DFT results

crystal  symmetry  theory  remark  result
Ge2 O7 Sc1 Y1  C2  PBEsol  -  hole conductivity effective mass (directional harmonic mean) 1.882 m_e; Hill shear modulus 39.26 GPa; Hill-averaged Young's modulus 107.1 GPa; Poisson's ratio (Voigt–Reuss–Hill average) 0.364; polycrystalline longitudinal sound velocity 6.360 km s⁻¹
ordered Sr0.75Ca0.25Se  Pm-3m  PBEsol  -  hole conductivity effective mass (directional harmonic mean) 0.392 m_e; Hill shear modulus 30.30 GPa; Hill-averaged Young's modulus 74.81 GPa; highest phonon frequency at q = 0 for the cell used in the calculation 160.9 cm-1; mixing enthalpy with respect to Fm-3m SrSe and Fm-3m CaSe 18.01 meV per atom; Poisson's ratio (Voigt–Reuss–Hill average) 0.235
Na3HF2  Immm  LDA  doubtful  hole conductivity effective mass (directional harmonic mean) 2.984 m_e
RbPtO6Br  P312  PBEsol  doubtful: two programs disagree under PBEsol  hole conductivity effective mass (directional harmonic mean) 3.135 m_e
Sb2S2Te  R3m  r2SCAN+rVV10  -  hole conductivity effective mass (directional harmonic mean) 0.307 m_e
GaB2NP2  P3m1  PBEsol  -  hole conductivity effective mass (directional harmonic mean) 0.373 m_e; Hill shear modulus 131.8 GPa; Hill-averaged Young's modulus 313.1 GPa; elastic modulus C11 367.8 GPa; elastic modulus C12 70.82 GPa
Na2HgBr4  Cmmm  LDA  doubtful  hole conductivity effective mass (directional harmonic mean) 1.345 m_e
Al1 Mn1 Sn1  I4mm  r²SCAN  doubtful  hole conductivity effective mass (directional harmonic mean) 1.688 m_e
defect chalcopyrite HgAl2Te4  -  GLLB-SC  -  hole conductivity effective mass (directional harmonic mean) 0.287 m_e
As1 Cl1 Sr2  R-3m  r2SCAN+rVV10  -  hole conductivity effective mass (directional harmonic mean) 0.681 m_e
Ce3SnO8  Pm-3m  optPBE-vdW  -  hole conductivity effective mass (directional harmonic mean) 2.385 m_e; highest phonon frequency at q = 0 for the cell used in the calculation 567.9 cm-1
Pb2SnI6  C2/m  LDA  -  hole conductivity effective mass (directional harmonic mean) 0.581 m_e; Hill shear modulus 7.71 GPa; Hill-averaged Young's modulus 20.37 GPa; Poisson's ratio (Voigt–Reuss–Hill average) 0.322